Simulation summary

At the LDA level, wurtzite GaAs (+1.5% (11-20) biaxial strain) shows an E_strain of 4.906 meV per atom and a mean in-plane stress σ∥ (positive = tensile) of 2.345 GPa.
According to LDA, PNO (No. 9) (+1% (001) biaxial strain) has an E_strain of 0.501 meV per atom and a mean in-plane stress σ∥ (positive = tensile) of 0.675 GPa.
According to LDA, Zn5S3SeTe (No. 160) (-1.5% (10-10) biaxial strain) has an E_strain of 3.978 meV per atom and a mean in-plane stress σ∥ (positive = tensile) of -2.052 GPa.
According to r2SCAN+D3(BJ), zinc-blende GaN (No. 216) (-1% (110) biaxial strain) has an E_strain of 3.083 meV per atom and a mean in-plane stress σ∥ (positive = tensile) of -4.241 GPa.
According to SevenNet-0 (machine-learned potential), InAl3P2Sb2 (No. 8) (+1% (001) biaxial strain) has an E_strain of 1.313 meV per atom and a mean in-plane stress σ∥ (positive = tensile) of 0.797 GPa.
At the LDA level, Al4P2AsSb (No. 38) (-1.5% (001) biaxial strain) shows an E_strain of 3.695 meV per atom and a mean in-plane stress σ∥ (positive = tensile) of -1.767 GPa.
According to optB88-vdW, the indium bismuth antimonide In4BiSb3 (No. 215) (uniaxial strain ε = +2.4% along [001]) has an E_strain of 1.840 meV per atom and a tension-positive uniaxial stress of 0.704 GPa.
At the PET-MAD-S 1.6 (machine-learned potential) level, In5GaAs3PSb2 (P1) (-2.4% biaxial strain in the (010) plane) shows an E_strain of 7.673 meV per atom and a mean in-plane stress σ∥ (positive = tensile) of -1.825 GPa.
At the r2SCAN+rVV10 level, PbCd3Se3Te (No. 25) (-3% (010) biaxial strain) shows an E_strain of 7.160 meV per atom and a mean in-plane stress σ∥ (positive = tensile) of -1.103 GPa.
According to MACE-MPA-0 (machine-learned potential), the sodium silver bromide NaAg4Br5 (No. 139) (+1.6% (001) biaxial strain) has an E_strain of 1.634 meV per atom and a mean in-plane stress σ∥ (positive = tensile) of 0.599 GPa.
According to LDA, Mg5S4Te (No. 119) (-1% (001) biaxial strain) has an E_strain of 0.670 meV per atom and a mean in-plane stress σ∥ (positive = tensile) of -0.467 GPa.
At the r2SCAN+D3(BJ)-ATM level, InGaS3 (Cmc21) (-1% uniaxial strain along [100]) shows an E_strain of 0.731 meV per atom and a tension-positive uniaxial stress of -1.054 GPa.
According to r²SCAN, MgCN2 (No. 194) (under +0.75% shear between [1-100] and [11-20]) has an E_strain of 0.104 meV per atom and a shearing stress (τ) of 0.416 GPa.
According to GFN1-xTB (tight binding), InAl3P2As2 (No. 160) (-1% (0001) biaxial strain) has an E_strain of 1.863 meV per atom and a mean in-plane stress σ∥ (positive = tensile) of -1.321 GPa.
At the r2SCAN+rVV10 level, NaIn3P2Te2 (P-4m2) (-3% biaxial strain in the (001) plane, other dimensions held) shows an E_strain of 17.48 meV per atom and a mean in-plane stress σ∥ (positive = tensile) of -3.226 GPa.
According to PET-MAD-S 1.6+D3(BJ) (machine-learned potential), BSiPN4 (No. 146) (+1.5% (10-10) biaxial strain) has an E_strain of 7.549 meV per atom and a mean in-plane stress σ∥ (positive = tensile) of 6.712 GPa.
According to PET-OMat-S (machine-learned potential), Cd5Hg2S6Se (No. 44) (uniaxial [100] strain of +2%, laterally clamped) has an E_strain of 2.615 meV per atom and a tension-positive uniaxial stress of 1.531 GPa.
At the SG4 level, Ga6AlAsSb6 (No. 44) (uniaxial strain ε = -0.5% along [100]) shows an E_strain of 0.206 meV per atom and a tension-positive uniaxial stress of -0.424 GPa.
At the BEEF-vdW level, InGa3P3Sb (No. 6) (under +4.5% shear between [010] and [100]) shows an E_strain of 5.464 meV per atom and a shearing stress (τ) of 1.577 GPa.
At the r²SCAN level, CdHgZn2Se4 (Cm) (-1% uniaxial strain along [100]) shows an E_strain of 0.445 meV per atom and a tension-positive uniaxial stress of -0.553 GPa.
According to PET-OMAD-S (machine-learned potential), Al5P4As (No. 119) (uniaxial strain ε = -1.2% along [100]) has an E_strain of 1.118 meV per atom and a tension-positive uniaxial stress of -1.393 GPa.
At the LDA level, In4AlAs4Sb (No. 160) (under +0.75% shear between [1-100] and [11-20]) shows an E_strain of 0.145 meV per atom and a shearing stress (τ) of 0.231 GPa.
According to GGA-PBEsol, the tin silicide SnSi7 (No. 115) (+1.2% (001) biaxial strain) has an E_strain of 2.789 meV per atom and a mean in-plane stress σ∥ (positive = tensile) of 1.702 GPa.
At the GGA-PBEsol level, TiSiC2 (P-4m2) (-1.5% uniaxial strain along [110], other dimensions held) shows an E_strain of 2.092 meV per atom and a tension-positive uniaxial stress of -3.532 GPa.
According to LDA, the magnesium zinc telluride Mg2Zn3Te5 (No. 119) (uniaxial strain ε = +0.75% along [110]) has an E_strain of 0.164 meV per atom and a tension-positive uniaxial stress of 0.236 GPa.
According to optB88-vdW, the lithium oxide Li2O (No. 225) (under +6.75% shear between [001] and [110]) has an E_strain of 6.743 meV per atom and a shearing stress (τ) of 3.871 GPa.
At the PET-MAD-S 1.6 (machine-learned potential) level, zinc-blende SiGe (No. 216) (+2.4% (110) biaxial strain) shows an E_strain of 12.28 meV per atom and a mean in-plane stress σ∥ (positive = tensile) of 3.781 GPa.
According to rVV10, rhombohedral Bi2Se3 (R-3m) (+2.4% uniaxial strain along [11-20], other dimensions held) has an E_strain of 4.208 meV per atom and a tension-positive uniaxial stress of 1.834 GPa.
At the rSCAN level, the niobium cobalt silicide NbCoSi (No. 216) (uniaxial [111] strain of +4.5%, laterally clamped) shows an E_strain of 29.53 meV per atom and a tension-positive uniaxial stress of 14.12 GPa.
At the PET-MAD-S 1.6 (machine-learned potential) level, epsilon-FeSi (biaxially strained by +3% in the (001) plane, cell otherwise fixed) shows an E_strain of 27.68 meV per atom and a mean in-plane stress σ∥ (positive = tensile) of 12.63 GPa.
According to PET-MAD-S 1.6 (machine-learned potential), Cu2GeTe3 (No. 44) (biaxially strained by +2% in the (010) plane, cell otherwise fixed) has an E_strain of 8.012 meV per atom and a mean in-plane stress σ∥ (positive = tensile) of 2.274 GPa.
At the GGA-PBEsol level, ilmenite-type CdSnO3 (uniaxial strain ε = +1.5% along [11-20]) shows an E_strain of 1.521 meV per atom and a tension-positive uniaxial stress of 2.536 GPa.